r2SCAN ΔSCF run on orthorhombic Hf0.5Zr0.5O2 thin film between (111)-oriented TiN electrodes, with 5.6 additional oxygen atoms per square nanometer, Zr atom (bonded to 7 O at 2.00 to 2.53 Å and 1 N at 2.39 Å; bonded to the added N; 2.8 Å into the orthorhombic Hf0.5Zr0.5O2 from the electrode's outer plane that the polarization points away from) at interstitial N (1.4 Å outside the electrode's outer plane that the polarization points away from) in a stack (remark: atoms' shifts narrowly missed their lab check; one small model of the interface; the oxide has a head-to-head domain wall; includes a wider rearrangement of the stack; atoms move off their sites; a final state screened by an electron from the metal, up to 1 eV under the poorly screened one; the oxide's binding energies are probably too high) finished: difference of the Zr 3d binding energy from that of gaseous ZrF4 (the solid's counted from the Fermi level, and the gas's from the vacuum level) = -9.32 eV